Simulation summary

According to r2SCAN+rVV10, N-doped monoclinic ZrO2 (P21/c) with N on 3.12% of anion sites and charge-compensating vacancies on 1.56% of O sites (constrained to polar-phase (111) (ε_biaxial = -2%), own most stable orientation, Zr32O61N2 per cell) (remark: the monoclinic phase is strongly distorted) has a Born effective charge Z* of Zr (average) of 5.31 e, a Born effective charge Z* of N (average) of -3.26 e and a Born effective charge Z* of O (average) of -2.68 e. According to r2SCAN+rVV10, tetragonal (P42/nmc) ZrO2 with N on 3.12% of the anion sites and compensating vacancies on 1.56% of the O sites (stress-free, Zr32O61N2 cell) has a Born effective charge Z* of Zr (average) of 5.43 e, a Born effective charge Z* of O (average) of -2.74 e and a Born effective charge Z* of N (average) of -3.38 e. At the r2SCAN+rVV10 level, monoclinic (P21/c) ZrO2 with Se on 1.56% of the anion sites (no applied stress or strain, modeled with a Zr32O63Se cell) shows a Born effective charge Z* of Zr (average) of 5.32 e, a Born effective charge Z* of O (average) of -2.67 e and a Born effective charge Z* of Se (average) of -1.80 e. At the r2SCAN+rVV10 level, tetragonal (P42/nmc) ZrO2 with S on 6.25% of the anion sites (no applied stress or strain, modeled with a Zr32O60S4 cell) (remark: the tetragonal cell is distorted, and is tetragonal only on average) shows a Born effective charge Z* of Zr (average) of 5.38 e, a Born effective charge Z* of O (average) of -2.73 e and a Born effective charge Z* of S (average) of -1.99 e. According to r2SCAN+rVV10, tetragonal (P42/nmc) ZrO2 (clamped to the polar phase's (111) plane at -3% biaxial strain, in its own lowest orientation) (remark: the tetragonal cell is distorted, and is tetragonal only on average) has a Born effective charge Z* of Zr (average) of 5.23 e and a Born effective charge Z* of O (average) of -2.61 e. According to r2SCAN+rVV10, O-deficient t-ZrO2 (P42/nmc) with 3.12% of O sites vacant and uncompensated (constrained to polar-phase (111) (ε_biaxial = -2%), own most stable orientation, Zr32O62 per cell) has a Born effective charge Z* of Zr (average) of 5.32 e and a Born effective charge Z* of O (average) of -2.75 e. At the r2SCAN+rVV10 level, monoclinic (P21/c) ZrO2 with N on 3.12% of the anion sites and H on 3.12% of the anion sites (no applied stress or strain, modeled with a Zr32O60N2H2 cell) shows a Born effective charge Z* of Zr (average) of 5.26 e, a Born effective charge Z* of O (average) of -2.66 e, a Born effective charge Z* of N (average) of -3.30 e and a Born effective charge Z* of H (average) of -0.95 e. According to r2SCAN+rVV10, HfO2 (Pca2₁) doped with Zr at 50% of the cation sublattice (stress-free, Hf16Zr16O64 SQS supercell, one configuration) has a Born effective charge Z* of Zr (average) of 5.34 e, a Born effective charge Z* of Hf (average) of 5.25 e and a Born effective charge Z* of O (average) of -2.65 e.